Calculated properties

[r2SCAN meta-GGA] Pt4AsTe3 (R-3m): total magnetic moment per atom = 0.0 μB/atom
[r2SCAN meta-GGA] BaV2O5(SeO3) (Pnma, No. 62): total magnetic moment per atom = 0.0 μB/atom
[HSE06 hybrid DFT] MgZnPBr (Pna2_1, No. 33): total magnetic moment per atom = 0.0 μB/atom
[r²SCAN+rVV10] Hg2Al2Te5 (C2): total magnetic moment per atom = 0.0 μB/atom
[HSE06+D3] PbF3 (P21/m): total magnetic moment per atom = 0.0 μB/atom
[r²SCAN+rVV10] Ra5Hg3Sb (Cmmm, No. 65): total magnetic moment per atom = 0.0 μB/atom
[r2SCAN meta-GGA] Pb2ScHf6N6 (R-3m, No. 166): total magnetic moment per atom = 0.0 μB/atom
[rev-vdW-DF2] CaSnF6 (P4_2/m, No. 84): total magnetic moment per atom = 0.0 μB/atom
[HSEsol] zinc orthosilicate (Zn2SiO4) (I-42d, No. 122): total magnetic moment per atom = 0.0 μB/atom
[r²SCAN+rVV10] Sr2CuGa2As3 (P-6m2, No. 187): total magnetic moment per atom = 0.0 μB/atom
[r²SCAN+rVV10] CsLiS (P4/nmm): total magnetic moment per atom = 0.0 μB/atom
[r²SCAN+rVV10] AgMg2GaSe4 (Pmn21): total magnetic moment per atom = 0.0 μB/atom